Simulation summary

## V6ReGa in Pm-3, (210) surface
DFT-r2SCAN results
electron work function: 4.15 eV

## tetragonal CuIn5S8 in P-42m, No. 111
DFT-r2SCAN results
magnetic moment per atom: 0.00 μ_B/atom

## orthorhombic Mg2AsN3 in Cmc21, No. 36, interstitial fluorine atom (F_{i})
the study of a defect (r2SCAN, against HSE06's band edges, with one trapped carrier's self-interaction removed) results
defect formation energy E_f (EF at midgap, most favorable chemical potentials): 3.41 eV
energy to form the interstitial from its elemental reservoir at a mid-gap Fermi level: -1.69 eV

## monoclinic Bi15AuGe16Te48 in C2, No. 5
r2SCAN+rVV10 results
magnetic moment per atom: 0.00 μ_B/atom

## monoclinic InSb2S4I(20-3) in C2/m, No. 12
DFT-r2SCAN results
surface energy per unit area: 0.11 J/m2

## Ge3TeSe2 in P3m1
vdW-DF3-opt2 results
formation enthalpy: -0.20 eV atom⁻¹

## orthorhombic magnesium tetraboride in Pnma, No. 62
r2SCAN+rVV10 results
magnetic moment per atom: 0.00 μ_B/atom

## Zn4Ti5SnO16 in Cm
r2SCANh results
magnetic moment per atom: 0.00 μ_B/atom

## rhombohedral PdAu6(11-23) in R-3m, No. 166
DFT-r2SCAN results
surface energy per unit area: 1.13 J/m2

## tetragonal Hf2MoTl in P4/mmm, No. 123
DFT-PBEsol results
theoretical density: 13.83 g cm⁻³
formation energy ΔEcp relative to the most competing phases: -29 meV atom⁻¹
D(EF): 0.60 per eV per atom

## orthorhombic MnSn15O32(010) in Fmmm, No. 69
DFT-r2SCAN results
remark: may be polar
surface energy per unit area: 1.38 J/m2

## orthorhombic MgPtSi in Pnma, No. 62
DFT-r2SCAN results
G-modulus: 44 GPa
Young's modulus (Y): 120 GPa

## NiCu2 in P-3m1
DFT-r2SCAN results
remark: the magnetic order is undecided
magnetic moment per atom: 0.00 μ_B/atom

## YRhZn2 in Cmcm, (001) surface
DFT-r2SCAN results
electron work function: 4.07 eV

## FeB-type zirconium monosilicide(210)
DFT-r2SCAN results
remark: on (210), next to Si and Zr
DFT-r2SCAN energy of side-by-side H2 dissociation products: -0.23 eV

## tetragonal PrIrAl4Si2 in P4/mmm, No. 123
DFT-r2SCAN results
theoretical density: 5.71 g cm⁻³
formation energy ΔEcp relative to the most competing phases: -23 meV atom⁻¹
D(EF): 0.23 per eV per atom